Computed values

crystal  case  method  mean bond length from In to the ligand's amine N [Å]  mean bond length from In to water [Å]  number of hydrogen bonds donated to the outer waters  number of hydrogen bonds accepted from the outer waters
[In(C2H8N2)2(H2O)2]³⁺ in aqueous solution  octahedral, singlet, ligand bound by 4 amine N; ligand, in any protonation state: ethylenediamine  B3LYP-D4/C-PCM with 12 explicit outer waters  2.266  2.268  11  2